DFT results

At the RPBE ΔSCF on r²SCAN+rVV10 geometries level, a surface Co atom (bonded to 9 Co, and to Cl of the adsorbate; 0.1 Å above the adsorbate-free surface's top heavy atom; one of 6 alike) beside reacted Cl2 (split into 2 × Cl (on Co)) on adsorbate-free Co(0001) (coverage 1.19 per nm²) (remark: other products may be lower; about the mean of a spin-split line) shows a Co 2p3/2 chemical shift referenced to the substrate's own Co 2p3/2 line of -0.20 eV.